First-principles data

## rutile TiO2, (001) film at -1% biaxial strain, space group P42/mnm, the ideal rutile cell's axes a ≤ b
r2SCAN+rVV10 results
remark: this method missed its lab check; r2SCAN+rVV10 missed a lab check of how strain shifts anatase's soft mode; undoped rutile TiO2 comes out much too soft
a-axis soft-mode frequency: 132 cm-1
soft-mode frequency along the b axis: 132 cm-1
soft-mode frequency along the c axis: 124 cm-1
proportion of the ionic dielectric response along a arising from the soft phonon: 0.97
fraction of the b-axis ionic permittivity due to the soft mode: 0.97
Δε_soft/ε_ion along c: 1

## diamond cubic Si in Fd-3m, N on Si's site, charge -1, N relaxed off the site, no free-carrier scattering, 1e20 defects/cm³
PBEsol (partly with r2SCAN force constants) + T-matrix and Boltzmann transport results
remark: the same calculation in r2SCAN missed its lab check on dopants that give free carriers; from a small supercell, whose images affect the defect strongly; sensitive to a small gap between the defect's levels
mean inverse phonon lifetime at 1 THz from defect-induced force-constant changes alone: 0.95 ns⁻¹
mean inverse phonon lifetime at 1.5 THz from defect-induced force-constant changes alone: 7.8 ns⁻¹
mean inverse phonon lifetime at 2 THz from defect-induced force-constant changes alone: 69 ns⁻¹
mean inverse phonon lifetime at 3 THz from defect-induced force-constant changes alone: 130 ns⁻¹
mean inverse phonon lifetime at 4 THz from defect-induced force-constant changes alone: 100 ns⁻¹
mean inverse phonon lifetime at 6 THz from defect-induced force-constant changes alone: 150 ns⁻¹